First-principles data

crystal	system	functional	remark	result
BPSG with an atomic ratio B:P:Si = 3:2:14 (modeled as Si28B6P4O75)	reaction B-O + CH3OH → B-OCH3 + H-O of one molecule with one B-O bond, at a single typical bond 1.35 Å long, where the attacked boron has 3 B–O bonds and the leaving oxygen has 1 O–B and 1 O–Si bonds 149° apart	transition-state theory on r²SCAN+rVV10	not checked against measurements; the glass is a bond-switching model; the attacked bond doesn't fully break; no tunnelling or back reaction	log₁₀ A (pre-exponential factor A in s⁻¹, with zero-point correction, 25 °C) 15.1; log10 of the reaction rate constant k in s⁻¹ at 400 °C, starting from the molecular precursor state beside the bond 4.6; log₁₀ A (pre-exponential factor A in s⁻¹, with zero-point correction, 400 °C) 14.0; log10 of the reaction rate constant k in s⁻¹ at 900 °C, starting from the molecular precursor state beside the bond 8.3; log₁₀ A (pre-exponential factor A in s⁻¹, with zero-point correction, 900 °C) 13.7
amorphous hydrogenated silicon with 10 at.% hydrogen content (simulated as H12Si108)	reaction Si-Si + HBr → Si-Br + H-Si of one molecule with one Si-Si bond, attack on Si with 4 Si neighbours at one 2.43 Å bond chosen for a low-lying transition state, the departing Si having 4 Si neighbours at 94°, 104° and 126° to the bond	transition-state theory on r²SCAN+rVV10	not checked against measurements; a learned potential made the glass; no tunnelling or back reaction	log₁₀ A (pre-exponential factor A in s⁻¹, with zero-point correction, 25 °C) 13.6; log10 of the reaction rate constant k in s⁻¹ at 400 °C, starting from the molecular precursor state beside the bond 10.1; log₁₀ A (pre-exponential factor A in s⁻¹, with zero-point correction, 400 °C) 12.8; log10 of the reaction rate constant k in s⁻¹ at 900 °C, starting from the molecular precursor state beside the bond 11.1; log₁₀ A (pre-exponential factor A in s⁻¹, with zero-point correction, 900 °C) 12.6
amorphous Si42C10O64 cell representing H-free SiOC with 9 at.% C	reaction Si-O + H2S → Si-SH + H-O of one molecule with one Si-O bond, scission of a representative 1.66 Å bond, with 3 O and 1 C around the attacked silicon and 2 Si subtending 129° at the leaving oxygen	transition-state theory on r²SCAN+rVV10	not checked against measurements; the glass is a bond-switching model; rough, as the saddle's unstable mode wasn't resolved; a higher saddle may lie on the way; no tunnelling or back reaction	log₁₀ A (pre-exponential factor A in s⁻¹, with zero-point correction, 25 °C) 9.2; log10 of the reaction rate constant k in s⁻¹ at 400 °C, starting from the molecular precursor state beside the bond -11.3; base-10 logarithm of the per-bond reaction rate in s⁻¹ under equilibrium with the gas phase (p = 1 bar, T = 400 °C) -14.7; log₁₀ A (pre-exponential factor A in s⁻¹, with zero-point correction, 400 °C) 9.8; log10 of the reaction rate constant k in s⁻¹ at 900 °C, starting from the molecular precursor state beside the bond -2.1; base-10 logarithm of the per-bond reaction rate in s⁻¹ under equilibrium with the gas phase (p = 1 bar, T = 900 °C) -6.5
non-crystalline MgAl2O4	reaction Al-O + HF → Al-F + H-O of one molecule with one Al-O bond, one scissile bond (1.84 Å, chosen for a low TS), attacked Al center bound to 5 O, leaving-group O to 2 Al and 1 Mg at 94° and 141° to the scissile bond	transition-state theory on r²SCAN+rVV10	not checked against measurements; a learned potential made the glass; the attacked bond doesn't fully break; no tunnelling or back reaction	log₁₀ A (pre-exponential factor A in s⁻¹, with zero-point correction, 25 °C) 13.2; log₁₀ A (pre-exponential factor A in s⁻¹, with zero-point correction, 400 °C) 13.2; log₁₀ A (pre-exponential factor A in s⁻¹, with zero-point correction, 900 °C) 13.2